When V substituting for W in Na2WO4 (Fd-3m) (1 in 4) is calculated with DFT-r2SCAN, the total spin magnetic moment of the cell is 1 μB and the maximum site-projected spin moment is 0.243 μB. When an antimony-on-zirconium substitution (site 1 of 2) in ordered Hf$_{0.25}$Zr$_{0.75}$O$_{2}$ (Pmm2, No. 25) (1 in 6) is calculated with DFT-PBE, the total spin magnetic moment of the cell is 0.968 μB and the maximum site-projected spin moment is 0.229 μB.